First-principles data

| formula | space group | case | theory | result | measured |
|---|---|---|---|---|---|
| tetragonal La₂Cu₂Ag | No. 127 | - | r2SCAN meta-GGA | volumetric mass density 7.30 g/cm³; decomposition energy ΔE_d (compound minus competing phases) 40 meV atom⁻¹; E_coh per atom 3.89 eV/atom; D(E_F) 0.73 per eV per atom | - |
| Hf5MoN6 | C2/m | - | r2SCAN meta-GGA | heat of formation -1.64 eV/atom | - |
| Tl2SeS | Fmmm | - | HSE06 hybrid DFT | theoretical minimum direct band gap 1.27 eV; theoretical band gap including spin-orbit coupling 0.66 eV | - |
| Zr₂InC MAX phase | No. 194 | non-spin-polarized | r2SCAN meta-GGA | volumetric mass density 6.98 g/cm³; E_coh per atom 6.18 eV/atom; D(E_F) 0.256 per eV per atom | Zr2InC (P63/mmc): density = 7.1 g/cm³ (theoretical density from lattice parameters) |
| cubic RbB₆ | No. 221 | - | r2SCAN meta-GGA | heat of formation -0.01 eV/atom | - |
| orthorhombic CuCrZrS₄ | No. 74 | - | HSE06 hybrid DFT | theoretical minimum direct band gap 0.88 eV | - |
| clausthalite (PbSe) | - | (100) surface plane | r2SCAN meta-GGA | E_vac − E_VBM 4.61 eV | - |
| Cu2ZnSiSeS3 | Pc | - | HSE06 hybrid DFT | heat of formation -0.66 eV/atom | - |
| monoclinic GaHf₆N₃ | No. 11 | - | r2SCAN meta-GGA | theoretical band-gap energy 0.00 eV | - |
| (100) α-Sn surface | - | - | r²SCAN+rVV10 | E_vac − E_VBM 4.48 eV | Sn (α, Fd-3m): ionisation energy = 4.51 eV (photothreshold) |
| La3Pd4Ge4 | Immm | - | r2SCAN meta-GGA | heat of formation -0.97 eV/atom | - |
| triclinic AuAl₇W₁₂O₄₈ | No. 1 | - | r2SCAN meta-GGA | bulk modulus B_0 34 GPa | - |